Simulation summary

Q: What does r2SCAN shifted to the HSE06 gap give for Sr2AlH7 (C2/c)?
A: The refractive index at long wavelengths is 1.95, the electronic permittivity is 3.78, the refractive index at 589 nm is 2.01, the birefringence at long wavelengths is 0.039, the birefringence at 589 nm is 0.046 and the Abbe number is 21.

Task: estimate the r2SCAN+rVV10 shifted to the HSE06 gap result for ordered K0.5Na2.5P (Immm).
Answer: refractive index at long wavelengths 2.67, electronic permittivity 7.12, refractive index at 589 nm 2.72, birefringence at long wavelengths 0.088, birefringence at 589 nm 0.279 and onset of direct absorption at 1 per μm 0.61 eV

Q: What does r2SCAN+rVV10 shifted to the HSE06 gap give for RbAgPtCl6 (P312)?
A: The refractive index at long wavelengths is 1.87, the electronic permittivity is 3.48, the refractive index at 589 nm is 1.95, the birefringence at long wavelengths is 0.062, the birefringence at 589 nm is 0.102 and the onset of direct absorption at 1 per μm is 2.73 eV.

Task: estimate the r2SCAN+rVV10 shifted to the HSE06 gap result for KAmSiSe4 (P21).
Answer: refractive index at long wavelengths 2.38, electronic permittivity 5.66, refractive index at 589 nm 2.26, birefringence at long wavelengths 0.201, birefringence at 589 nm 0.107 and onset of direct absorption at 1 per μm 1.62 eV

Task: estimate the r2SCAN shifted to the HSE06 gap + SOC result for AgBiSnS3 (P21/m).
Answer: refractive index at long wavelengths 3.58, electronic permittivity 12.8, refractive index at 589 nm 4.22, birefringence at long wavelengths 0.446, birefringence at 589 nm 0.889 and onset of direct absorption at 1 per μm 1.32 eV

Q: What does r2SCAN shifted to the HSE06 gap give for PoO(SeO3) (Ima2)?
A: The refractive index at long wavelengths is 2.12, the electronic permittivity is 4.51, the refractive index at 589 nm is 2.20, the birefringence at long wavelengths is 0.124, the birefringence at 589 nm is 0.149 and the Abbe number is 21.

Q: What does r2SCAN shifted to the HSE06 gap give for CaBiO3 (R3)?
A: The refractive index at long wavelengths is 2.14, the electronic permittivity is 4.56, the refractive index at 589 nm is 2.24, the birefringence at long wavelengths is 0.036, the birefringence at 589 nm is 0.057 and the Abbe number is 12.

Q: What does r2SCAN shifted to the HSE06 gap give for BaAgPb2F8 (P-1)?
A: The refractive index at long wavelengths is 1.73, the electronic permittivity is 2.98, the refractive index at 589 nm is 1.79, the birefringence at long wavelengths is 0.102, the birefringence at 589 nm is 0.155 and the onset of direct absorption at 1 per μm is 2.51 eV.